Al2In2PAs3 in R3m, No. 160, neutral As-site vacancy (next to 1 Al and 3 In), supercell of 32 atoms | LDA | mean outward shift of the defect site's first shell of neighbours -0.240 Å | largest shift of a host atom 0.349 Å
AlIn2As3 in P3m1, No. 156, neutral As-site vacancy (site 1 of 6), supercell of 48 atoms | GGA-PBE | mean outward shift of the defect site's first shell of neighbours -0.078 Å | largest shift of a host atom 0.872 Å
alpha-LiAlO2 in R-3m, neutral Li vacancy, 64-atom cell | GGA-PBE | mean outward shift of the defect site's first shell of neighbours 0.048 Å | largest shift of a host atom 0.096 Å
InSc4N5 in C2/m, No. 12, neutral Sc-site vacancy (site 2 of 2), supercell of 30 atoms | GGA-PBEsol | mean outward shift of the defect site's first shell of neighbours 0.151 Å | largest shift of a host atom 0.161 Å
VTa2C3 in P-3m1, No. 164, neutral vanadium-site vacancy, supercell of 24 atoms | GGA-PBE | mean outward shift of the defect site's first shell of neighbours 0.044 Å | largest shift of a host atom 0.100 Å
SnZnAsP in Cc, No. 9, neutral P-site vacancy, supercell of 32 atoms | r²SCAN | mean outward shift of the defect site's first shell of neighbours 0.064 Å | largest shift of a host atom 0.499 Å
rock salt HfN, neutral Hf-site vacancy, supercell of 32 atoms | GGA-PBE | mean outward shift of the defect site's first shell of neighbours 0.056 Å | largest shift of a host atom 0.056 Å
GeSi4C4Sn in Cm, No. 8, neutral Ge on the C site (site 3 of 4), supercell of 30 atoms | GGA-PBEsol | mean outward shift of the defect site's first shell of neighbours 0.428 Å | largest shift of a host atom 0.428 Å
Sr2CuAsO6 in Fm-3m, neutral Cu vacancy, 40-atom cell | GGA-PBEsol | mean outward shift of the defect site's first shell of neighbours 0.097 Å | largest shift of a host atom 0.097 Å
GeSiO4 in P-421m, neutral Si vacancy, 24-atom cell | GGA-PBEsol | mean outward shift of the defect site's first shell of neighbours 0.105 Å | largest shift of a host atom 0.140 Å
Al7Ni in P-1, No. 2, neutral Ni-site vacancy, supercell of 32 atoms | GGA-PBEsol | mean outward shift of the defect site's first shell of neighbours 0.039 Å | largest shift of a host atom 0.154 Å
AuNa2KO2 in Pnnm, No. 58, neutral K-site vacancy, supercell of 24 atoms | GGA-PBE | mean outward shift of the defect site's first shell of neighbours 0.141 Å | largest shift of a host atom 0.155 Å
HfWN2 in P-6m2, neutral Hf vacancy, 36-atom cell | GGA-PBE | mean outward shift of the defect site's first shell of neighbours 0.038 Å | largest shift of a host atom 0.050 Å
SiGe5N8 in Pm, No. 6, neutral N-site vacancy (site 1 of 8), supercell of 28 atoms | r²SCAN | mean outward shift of the defect site's first shell of neighbours -0.095 Å | largest shift of a host atom 0.275 Å
MoN in P63/mmc, No. 194, neutral Mo-site vacancy (site 2 of 2), supercell of 32 atoms | GGA-PBEsol | mean outward shift of the defect site's first shell of neighbours 0.005 Å | largest shift of a host atom 0.091 Å
GaIn3N4 in P3m1, No. 156, neutral N-site vacancy (site 1 of 4), supercell of 32 atoms | GGA-PBEsol | mean outward shift of the defect site's first shell of neighbours -0.070 Å | largest shift of a host atom 0.082 Å
VZrSi in P4/nmm, No. 129, neutral vanadium-site vacancy, supercell of 24 atoms | GGA-PBE | mean outward shift of the defect site's first shell of neighbours -0.018 Å | largest shift of a host atom 0.032 Å
RuTe2 in Pa-3, No. 205, neutral Te-site vacancy, supercell of 24 atoms | r²SCAN | mean outward shift of the defect site's first shell of neighbours 0.000 Å | largest shift of a host atom 0.357 Å
AlCu3 in Pmmm, No. 47, neutral Al-site vacancy, supercell of 32 atoms | r²SCAN | mean outward shift of the defect site's first shell of neighbours -0.040 Å | largest shift of a host atom 0.075 Å
SnZnCu2S4 in I-4, No. 82, neutral Cu-site vacancy (site 2 of 2), supercell of 32 atoms | r²SCAN | mean outward shift of the defect site's first shell of neighbours -0.051 Å | largest shift of a host atom 0.075 Å
CuSrP in P63/mmc, No. 194, neutral Cu-site vacancy, supercell of 24 atoms | GGA-PBEsol | mean outward shift of the defect site's first shell of neighbours 0.053 Å | largest shift of a host atom 0.086 Å
IrTi3Si4 in Pmc21, No. 26, neutral Si-site vacancy (site 1 of 4), supercell of 32 atoms | GGA-PBE | mean outward shift of the defect site's first shell of neighbours -0.012 Å | largest shift of a host atom 0.192 Å
NbTaLi2O6 in R3, No. 146, neutral Ta on the Nb site, supercell of 40 atoms | GGA-PBE | mean outward shift of the defect site's first shell of neighbours 0.001 Å | largest shift of a host atom 0.040 Å
TaN in P-62m, No. 189, neutral N-site vacancy, supercell of 36 atoms | GGA-PBE | mean outward shift of the defect site's first shell of neighbours -0.022 Å | largest shift of a host atom 0.109 Å
NiPd in R-3m, No. 166, neutral Ni on the Pd site, supercell of 32 atoms | GGA-PBE | mean outward shift of the defect site's first shell of neighbours -0.044 Å | largest shift of a host atom 0.055 Å
Rh6PbGe in P-6m2, neutral Rh vacancy (site 1 of 2), 24-atom cell | GGA-PBE | mean outward shift of the defect site's first shell of neighbours -0.025 Å | largest shift of a host atom 0.137 Å
ScAl5N6 in R3, neutral Al vacancy (site 2 of 3), 24-atom cell | r²SCAN | mean outward shift of the defect site's first shell of neighbours 0.286 Å | largest shift of a host atom 0.316 Å
H2NiSO5 in C2/c, No. 15, neutral H-site vacancy, supercell of 36 atoms | GGA-PBE | mean outward shift of the defect site's first shell of neighbours 0.143 Å | largest shift of a host atom 0.215 Å
GaAlIn4P4As2 in P2, No. 3, neutral Ga on the In site (site 1 of 2), supercell of 24 atoms | GGA-PBEsol | mean outward shift of the defect site's first shell of neighbours -0.130 Å | largest shift of a host atom 0.141 Å
GeSb2S2Te2 in R3m, No. 160, neutral Ge-site vacancy, supercell of 28 atoms | rev-vdW-DF2 | mean outward shift of the defect site's first shell of neighbours -0.085 Å | largest shift of a host atom 0.200 Å
IrO2 in P42/mnm, No. 136, neutral Ir-site vacancy, supercell of 24 atoms | GGA-PBE | mean outward shift of the defect site's first shell of neighbours 0.105 Å | largest shift of a host atom 0.143 Å
fluorite-type NbH2 in Fm-3m, No. 225, neutral H-site vacancy, supercell of 24 atoms | GGA-PBE | mean outward shift of the defect site's first shell of neighbours -0.025 Å | largest shift of a host atom 0.025 Å